DFT results

formula	functional	result
O2/Pd(111) system at 1/2 ML O precoverage	the mean of r2SCAN and BEEF-vdW	O2 dissociation activation energy E_a 1.9 eV; dissociative adsorption energy of O2 0.691 eV
oxygen adsorbed on Cu(111) strained by +2.7%	PET-MAD (a learned potential)	adsorption energy ΔE_O at θ = 1/4 ML -2.84 eV; adsorption energy E_ads of the O added between 1/4 and 1/2 ML -1.59 eV; O adsorption energy (θ = 1/2 → 1 ML) 0.137 eV; perpendicular O–substrate stretch at θ = 1/4 ML 443 cm⁻¹
O adsorbed on monolayer Rh on Pt(111)	BEEF-vdW (VASP)	adsorption energy ΔE_O at θ = 1/4 ML -2.11 eV; adsorption energy E_ads of the O added between 1/4 and 1/2 ML -1.81 eV; work function change at 1/4 ML 0.41 eV; perpendicular O–substrate stretch at θ = 1/4 ML 385 cm⁻¹
substitutional B on Si site 1 of plane 3, with 4 Si nearest neighbors, in wide sample 1 of an amorphous Ti0.50Si0.50 contact to Si	a tunnelling model on r2SCAN (VASP, relaxed)	log10 of the specific contact resistivity in Ω·cm² -8.78
O/Zr(0001) system after a total O2 exposure of 30 L at T = 400 K	kinetic Monte Carlo on BEEF-vdW (VASP)	θ_O 0.97 ML
a (10-11) grain boundary in Ru with S in hole 1 and S for its tight atom	LDA (SIESTA, unrelaxed, minimal basis)	specific grain boundary resistance 0.6019 fΩ m²
Sb impurity occupying Si site 1 in layer 5 of an amorphous Ti0.50(Si,Ge)0.50 contact to Si0.5Ge0.5 (3 Ge and 1 Si neighbors, wide sample 3)	a tunnelling model on r2SCAN (VASP, relaxed)	log10 of the specific contact resistivity in Ω·cm² -9.33
As substituting for Si in atomic plane 1 of the interface between amorphous Ti0.33(Si,Ge)0.67 and Si0.5Ge0.5 (site 1, coordinated by 1 Ge and 3 Si, sample 3)	PET-MAD (a learned potential, unrelaxed)	segregation energy with respect to a bulk site -0.409 eV
Sn impurity occupying Si site 7 in the amorphous Ti0.50Si0.50 contact film on Si (sample 21, neighbouring atoms: 4 Ti and 4 Si)	r2SCAN (VASP, relaxed, spin orbit: False)	segregation energy with respect to a bulk site 0.0409 eV; change in electron Schottky barrier height -0.127 eV; volume increase due to the dopant 13.4 Å^3
Σ7 (0001) Ru twist grain boundary with V_Ru at the tight site	r2SCAN (our DFT code, on a learned potential's structure)	specific grain boundary resistance 0.6208 fΩ m²
the insertion of SiCl(NH2) into H3Si-PH2	OrbMol (a learned potential, on PBE0 structures)	E_bind of the complex 7.88 kJ/mol; energy barrier of the insertion reaction 107.17 kJ/mol; reaction energy ΔE -114.04 kJ/mol
C hopping along C(for Si³⁺)-C(for O)-C(for Si⁴⁺) at a Si(111)/SiO2 interface, model A (across 40: Si-O-Si 159°) at -1.0% strain	r2SCAN (VASP, on a learned potential's structure)	net energy change on hopping 0.00110 eV; E_m 3.80 eV
substitutional antimony impurity at the amorphous-Ti0.50Si0.50-on-Si contact (sample 14, atomic plane 2, Si site 3, first shell of 2 Ti and 4 Si)	PET-MAD (a learned potential, unrelaxed)	segregation energy with respect to a bulk site -0.639 eV
Ge hopping along Si⁴⁺-O-Si⁴⁺ in amorphous SiO2 with an oxygen vacancy (across 47: Si-O-Si 167°) at +4.0% strain	PET-MAD (a learned potential)	formation energy with the atom's chemical potential taken in crystalline Si 2.70 eV; net energy change on hopping -0.215 eV
Cu Σ5(210) GB with interstitial C (site 1) and substitutional S (large-volume site)	LDA (SIESTA, on a learned potential's structure, single-ζ)	specific grain boundary resistance 1.031 fΩ m²
P impurity occupying Si site 1 in the amorphous Ni0.50Si0.50 contact film on Si (sample 3, neighbouring atoms: 1 Ni and 3 Si)	a tunnelling model on r2SCAN (VASP, relaxed)	log10 of the specific contact resistivity in Ω·cm² -8.89